formula  system  functional  remark  result
P_Si–H complex near the Si(001)/HfSiO4 interface  3.2 Å beneath the top (001) surface of Si in contact with HfSiO4, interface 1  DFT (r2SCAN)  one site in one model; its depth differs with its charge; the same calculation in HSE06 missed its lab check  defect level (+2/0) above E_V of silicon 0.33 eV
near-interface W_Si in the Si4O5N2/Si(001) system  a-Si4O5N2 side, 1.4 Å from interface 2, local coordination 1 N + 3 O  TASK  one site in one model; one charge is only metastable; includes a wider rearrangement of the stack; the same calculation in HSE06 missed its lab check  defect level (+2/+1) above E_V of silicon -0.93 eV
oxygen vacancy (V_O) in the vicinity of the SiO2/Si(111) interface  2-coordinated site (all Si) in amorphous SiO2, 2.2 Å away from interface 2  hybrid DFT (HSE06)  one site in one model; one charge is only metastable; the carrier is trapped on other atoms nearby; its rebonding leaves an atom further out short of a bond; this method missed its lab check  defect level (+1/0) above E_V of silicon -0.85 eV; thermodynamic transition level (+1/0), energy below the conduction band minimum of Si 1.97 eV; E(+1/0) − E_V, with E_V of amorphous SiO2 2.77 eV; E_C − E_t (+1/0, a-SiO2) 4.70 eV
oxygen vacancy (V_O) in the vicinity of the Si2N2O/Si(001) interface  2-coordinated site (all Si) in amorphous Si2N2O, 4.0 Å away from interface 1  HISS  one site in one model; one charge is only metastable; the same calculation in HSE06 missed its lab check  defect level (+2/0) above E_V of silicon -0.29 eV; defect level (+1/0) above E_V of silicon -1.02 eV
vacant O site with F introduced at the defect near the boundary between HfO2 and (001)-oriented Si  interface 1 (upper Si(001) against HfO2) + 1.1 Å into a-HfO2  DFT (r2SCAN)  one site in one model; includes a wider rearrangement of the stack; the same calculation in HSE06 missed its lab check  defect level (+1/-1) above E_V of silicon 0.72 eV